DFT results

compound  symmetry  system  functional  remark  result
hafnium dioxide (HfO2)  Pca2_1, no. 29  Ti_Hf, total magnetization (μB): 0 for q = 0, 1 for q = -1  hybrid DFT (HSE06)  such energies were too low in their lab check  vertical emission energy if radiative (electron capture at charge 0) 1.25 eV; vertical photoionization energy (electron release from charge -1) 3.43 eV; vertical emission energy if radiative (hole capture at charge -1) 2.66 eV; vertical photoionization energy (hole release from charge 0) 4.84 eV
cubic perovskite strontium titanium oxide  -  As_i, under the most favourable growth conditions for the dopant, Δμ_As = 0 eV relative to the elemental phase  r²SCAN with HSE06 band edges  a lower state may be missing; not checked against measurements  formation energy with Fermi level in mid gap 3.28 eV
iPr-dad adsorbed on Co/Si-terminated CoSi(100)  -  iPr-dad: 1,4-diisopropyl-1,4-diazabutadiene  rev-vdW-DF2  -  shortest bond from adsorbate N to surface Si 1.80 Å; shortest bond from adsorbate C to surface Co 2.00 Å; shortest bond from adsorbate C to surface Si 2.42 Å; shortest bond from adsorbate N to surface Co 2.02 Å; longest C-C bond length within the adsorbate 1.53 Å; longest C-N bond length within the adsorbate 1.49 Å
α-cristobalite SiO2(101) at a single-silanol coverage of 4.9 groups/nm²  -  etch step (*O)2SiCl2 + HF(g) → (*O)SiCl2F + *OH (HF breaking the Si-O back bond; once the site has reacted with 1 HCl), 1.63 nm² surface cell  r²SCAN+rVV10  -  highest occupied level of the slab (before the step, relative to vacuum) -8.18 eV; lowest unoccupied level of the slab (before the step, relative to vacuum) -1.59 eV; change in the cell's outward dipole (at the transition state, from the surface before the step) -0.13 e Å
RuAl  Pm-3m  B trapped at a vacancy of Ru, B next to 7 Ru and 1 Al, one Al atom moved from its own site to a site of Ru  DFT (r2SCAN)  -  shortest B-Ru distance 2.17 Å; shortest B-Al distance 2.82 Å; distance of B from the nearest ideal Al site (a vacated one) 0.36 Å
HfO2 (polar orthorhombic Pca2₁) doped with Sr on 3.12% of the cation sublattice and charge-balanced by vacancies on 1.56% of O sites  -  film orientation (111), biaxial strain +1%, one Hf31SrO63 SQS, switching path: uniform, via tetragonal  r²SCAN+rVV10  this method missed its lab check; the tetragonal structure is distorted; real films switch at far lower fields  intrinsic coercive field from the path's steepest slope (forward) 16.3 MV/cm; intrinsic coercive field from the path's steepest slope (backward) 8.5 MV/cm
non-crystalline Si3N4  -  reaction Si-N + H2S → Si-SH + H-N of one molecule with one Si-N bond, single typical site: bond length 1.65 Å, Si under attack with 4 N neighbors, departing N with 2 Si neighbors and a bond angle of 129°  rev-vdW-DF2 on r²SCAN+rVV10 geometries  the same calculation in r2SCAN+rVV10 missed its lab check on reaction energies; a learned potential made the glass; other bonds change too; the attacked bond doesn't fully break  reaction energy (from the free gas and the empty glass, negative if favourable) 2.43 eV
Mn at the Σ3 (111)[1-10] symmetric tilt grain boundary in bcc Mo  -  substituting for Mo, 2.91 solute atoms per nm²  r²SCAN + Landauer transport  this method missed its lab check on pure metals' clean boundaries; what a magnetic solute adds depends strongly on the functional; the functionals differ on the solute's moment; may not be converged  specific resistance of one spin channel alone (spin up) 1.65 fΩ m²; specific resistance of one spin channel alone (spin down) 1.66 fΩ m²
amorphous InGaZnO4 with a low mass density of 4.75 g cm⁻³  -  Ga atom (bonded to 5 O; 3.51 Å from the defect) at an O vacancy (charge 0; the missing O was bonded to 1 In, 1 Ga and 2 Zn; nearest metals Zn at 2.1 Å, Ga at 2.2 Å, In at 2.3 Å, Zn at 2.4 Å and Zn at 3.0 Å)  DFT (r2SCAN)  not checked against measurements; a learned potential made the glass; with the core hole its sign may differ  initial-state Ga 1s binding-energy shift (relative to its element's mean in the defect-free film) -0.10 eV; initial-state Ga 1s binding-energy shift (relative to the same atom without the defect) 0.01 eV
unimolecular decomposition of CH2CN(g) to CH2C(g) and N(g)  -  parent molecule: cyanomethyl radical  B2GP-PLYP-D3(BJ)//ωB97X-D3(BJ)  not checked against measurements  bond dissociation energy at 0 K 6.47 eV
Al(SiH3)2(g) dissociating to Al(SiH3)(g) and SiH3(g)  -  -  CCSD(T)//ωB97X-D3(BJ)  not checked against measurements  bond dissociation energy at 0 K 1.63 eV
clean GaN(0001) with a 2×2 Ga-adatom reconstruction  -  neutral In atom on Ga's site, 1.05 nm² surface cell  r²SCAN+rVV10  this method missed its lab check  segregation energy from the fifth atomic layer to an adatom's place (negative if favourable) -1.30 eV; segregation energy from the fifth atomic layer to the top atomic layer (a site that bears an adatom) (negative if favourable) -0.81 eV; segregation energy from the fifth atomic layer to the top atomic layer (a threefold site) (negative if favourable) -0.57 eV; segregation energy from the fifth atomic layer to the third atomic layer (negative if favourable) 0.00 eV
amorphous In-Ga-Zn oxide (In:Ga:Zn = 1:2:1)  -  Ga atom (neighbours O at 1.81, 1.84 and 1.86 Å; nearest metal Zn at 2.86 Å; 3.18 Å from the defect) with the most spin in its sphere at an O vacancy holding one H (charge 0; as H on metal; the missing O was bonded to 1 In, 1 Ga and 1 Zn; nearest metals Ga at 1.8 Å, In at 2.1 Å, Zn at 2.5 Å, Ga at 2.9 Å and Zn at 3.1 Å)  HSE06 on r²SCAN geometries  a learned potential made the glass; it may ionize in a larger cell; this form is never the stable one in HSE06  net s spin on the atom (in its PAW sphere) 0.057 electrons; net p spin on the atom (in its PAW sphere) 0.081 electrons; net d spin on the atom (in its PAW sphere) 0.016 electrons
splitting of surface-bound Si2H6 into 2 surface-bound SiH3 fragments on silicon-terminated Mo3Si(110)  -  -  harmonic transition-state theory on optB88-vdW//rev-vdW-DF2  the same calculation in rev-vdW-DF2 missed its lab check on barriers; an earlier saddle may be higher  log10 of the backward rate constant in s⁻¹ (300 °C, per site at unit coverages) 6.3; log10 of the reaction probability per collision from the gas (300 °C) 0.0
antipolar Pbca-HfO2 with 3.12% of the host cations replaced by barium and 1.56% of the oxygen sites left vacant to compensate  -  fully relaxed, single Hf31BaO63 SQS  HSE06 on r²SCAN+rVV10 geometries  not checked against measurements  energy relative to the polar Pca21 phase -15.7 meV per formula unit
gaseous RuCl(CO)4  -  name: tetracarbonylchlororuthenium  ωB97M-V//ωB97X-D3(BJ)  -  root-mean-square radius of the orbital emptied by vertical ionization 1.8 Å
gaseous Rh(CO)(PF3)⁺  -  singlet, cation of: carbonyl(trifluorophosphine)rhodium  ωB97X-D3(BJ)  -  Hirshfeld charge on the Rh atom 0.49 e; Hirshfeld charge on the carbonyl ligand 0.14 e; Hirshfeld charge on the trifluorophosphine ligand 0.36 e
single gas-phase pair of neutral Cr atoms  -  lowest electronic state found, relative to the separated-atom limit  scalar-relativistic ωB97M-V  not checked against measurements  interaction energy (0.2 Å apart) 10714.0 eV; interaction energy (0.25 Å apart) 6566.2 eV; interaction energy (0.3 Å apart) 4198.7 eV; interaction energy (0.35 Å apart) 2814.6 eV; interaction energy (0.4 Å apart) 1976.6 eV; interaction energy (0.45 Å apart) 1441.2 eV
nickel monosilicide (NiSi)  Pnma, no. 62  vacancy-mediated Mo diffusion, substitutional on the Ni site, paired with a Ni vacancy, b < a < c setting, chemical potentials limited by the elemental phases or spontaneous vacancy formation, competing compounds neglected  PBEsol on r²SCAN geometries  the same calculation in r2SCAN missed its lab check; diffusion in real samples may be far faster  activation energy of diffusion with equilibrium vacancies (Ni-rich) 3.95 eV; activation energy of diffusion with equilibrium vacancies (Si-rich) 2.77 eV
B/P co-doped amorphous silica (3 B and 2 P per 14 Si, Si28B6P4O75 supercell)  -  reaction Si-O + H2O → Si-OH + H-O of one molecule with one Si-O bond, single typical site: bond length 1.61 Å, Si under attack with 4 O neighbors, departing O with 2 Si neighbors and a bond angle of 144°  transition-state theory on r²SCAN+rVV10  not checked against measurements; the glass is a bond-switching model; other bonds change too; includes the molecule's move from another atom, where it may react more easily; no tunnelling or back reaction  log10 of the prefactor in s⁻¹ (including the zero-point term, 25 °C) 14.5; log10 of the rate constant in s⁻¹ (once the molecule is beside the bond, 400 °C) -1.6; log10 of the prefactor in s⁻¹ (including the zero-point term, 400 °C) 14.0; log10 of the rate constant in s⁻¹ (once the molecule is beside the bond, 900 °C) 4.9; log10 of the prefactor in s⁻¹ (including the zero-point term, 900 °C) 13.9
SiN:H (Si-rich, amorphous, H content 13 at.%, model Si52N56H16)  -  reaction Si-N + H2 → Si-H + H-N of one molecule with one Si-N bond, avg. over 3 typical bond sites  PBE0-D3(BJ) on r²SCAN+rVV10 geometries  barely checked against measurements; the glass is a bond-switching model; probably about 0.2 eV too low, to judge by coupled cluster on molecules; at some sites the attacked bond doesn't fully break; at some sites a higher saddle may lie on the way  transition-state energy (relative to the free gas and the empty glass) 2.39 eV; activation barrier (from the molecule's lowest state beside the bond) 2.34 eV
Lu,Ta-codoped polar orthorhombic HfO2 (Pca2₁) with 12.5% Lu and 12.5% Ta on the cation sites  -  0 GPa, one Hf24Lu4Ta4O64 quasirandom supercell, spatially uniform +P to −P switching, tetragonal pathway  DFT (r2SCAN)  the same calculation in r2SCAN+rVV10 missed its lab check; real films switch at far lower fields  intrinsic coercive field from the path's steepest slope (forward) 14.3 MV/cm; intrinsic coercive field from the path's steepest slope (backward) 15.8 MV/cm
Mo native oxide, modeled as a-MoO3 with 4.1 OH/nm²  -  reaction O-H* + hexyne → O-(hexyne·H)* (hexyne = 3-hexyne), 1.46 nm² supercell  r²SCAN+rVV10  not checked against measurements; a structure isn't fully relaxed; one patch of a glass that a learned potential made  reaction energy (from the separated reactants to the adsorbed products, with the surface annealed) -1.80 eV
gaseous GaMe2(NMe3)  -  name: dimethyl(trimethylamine)gallium  binary-encounter-Bethe (BEB) theory on Hartree-Fock orbitals with an ωB97M-V threshold  not checked against measurements  peak total electron-impact ionization cross section 19.9 Å²; electron energy at the peak of the ionization cross section 74 eV
CH3F on Cu(111)  -  -  rev-vdW-DF2  -  zero-point energy change on adsorption 0.02 eV; net Bader charge on the adsorbate -0.04 e; work function change on adsorption (one adsorbate per 0.9 nm²) -0.50 eV; highest harmonic wavenumber of the adsorbate 3037 cm-1
gas-phase electron-impact dissociative ionization CFClBr2 + e⁻ → F⁺ + CClBr2 + 2e⁻  -  -  ωB97M-V//ωB97X-D3(BJ)  -  thermochemical threshold energy at 0 K 21.93 eV
In2O3 (Ia-3) doped on In sites at an atomic ratio Nb/(Nb + In) = 6.25% (1.9×10²¹ cm⁻³)  -  charge-neutral periodic doping, site bonded to 6 oxygen atoms, cell fixed to the undoped r2SCAN lattice, dopant site symmetry 2, no spin-orbit interaction  DFT (r2SCAN)  not checked against measurements; another form is close in energy, and other methods may prefer it  Fermi level above the conduction band edge (undoped host with as many electrons in jellium) 1.702 eV
In-Ga-Zn oxide (amorphous, 2:2:1 metal atomic ratio)  -  O atom (bonded to 3 Ga and 1 Zn; to 2 Ga and 1 Zn without the defect; 3.12 Å from the defect) at interstitial H (charge -1; as a hydroxyl; nearest metals Ga at 2.3 Å, Ga at 2.8 Å, In at 2.9 Å, Zn at 2.9 Å and In at 3.3 Å)  HSE06 on r²SCAN geometries  such values missed their lab check; a learned potential made the glass; metals trap two of the electrons, and in HSE06 such forms are almost never as stable as charge +1; includes a lasting rearrangement of the glass  quadrupole coupling C_Q of ¹⁷O 3.89 MHz
Ru3Al2B2  Cmmm, no. 65  at the r2SCAN equilibrium geometry, lattice constants ordered c < a < b  LAK + Boltzmann transport with a constant mean free path  not checked against measurements  transverse orbital magnetoresistance Δρ/ρ (averaged over three axes, with field times mean free path at 100 T nm) 0.87 %; transverse orbital magnetoresistance Δρ/ρ (averaged over three axes, with field times mean free path at 1000 T nm) 34 %; longitudinal orbital magnetoresistance Δρ/ρ (averaged over three axes, with field times mean free path at 100 T nm) 0.26 %; longitudinal orbital magnetoresistance Δρ/ρ (averaged over three axes, with field times mean free path at 1000 T nm) 6.7 %
multilayer WSe2 (N = 4 layers) in AbA/BcB/CaC/AbA registry  -  stacking written from the bottom layer up, anion sites capitalized, field D/ε0 applied normal to the layers, positive toward the top, no relaxation in the field  r²SCAN+rVV10  not checked against measurements  calculated band gap at -2 V/nm 1.105 eV; calculated band gap at -1 V/nm 1.277 eV; calculated band gap at -0.4 V/nm 1.299 eV; calculated band gap at 0 V/nm 1.281 eV; calculated band gap at 0.4 V/nm 1.238 eV; calculated band gap at 1 V/nm 1.132 eV
tetragonal (P42/nmc) Hf0.5Zr0.5O2 with Al on 6.25% of the cation sites and compensating vacancies on 1.56% of the O sites  -  clamped to the polar phase's (111) plane at -3% biaxial strain, in its own lowest orientation, one quasi-random Hf15Zr15Al2O63 cell  DFT (LDA)  not checked against measurements; the tetragonal cell is distorted, and is tetragonal only on average  shortest edge of the pseudocubic cell 4.989 Å; middle edge of the pseudocubic cell 5.002 Å; longest edge of the pseudocubic cell 5.130 Å
the gas-phase reaction La(OMe)3 → LaH(OMe)2 + HCHO  -  -  transition-state theory on PBE0-D3(BJ)  not checked against measurements; the saddle lies below the separated products; a lower saddle may have been missed  log10 of the high-pressure rate constant in s⁻¹ (200 °C) -12.3; log10 of the high-pressure rate constant in s⁻¹ (300 °C) -6.9; log10 of the high-pressure rate constant in s⁻¹ (400 °C) -3.1